{"compound": "Rh(acac)(cod) adsorbed on Rh(111)", "system": "acac: acetylacetonate, cod: 1,5-cyclooctadiene", "method": "rev-vdW-DF2", "minimum Rh-Rh bond length between adsorbate and surface [Å]": 3.01, "shortest C-Rh distance (adsorbate C, surface Rh) [Å]": 2.15, "shortest O-Rh distance (adsorbate O, surface Rh) [Å]": 2.09, "d_max(C-C) within the adsorbate [Å]": 1.54, "longest intra-adsorbate Rh-O bond length [Å]": 2.13, "longest intra-adsorbate C-O bond length [Å]": 1.39}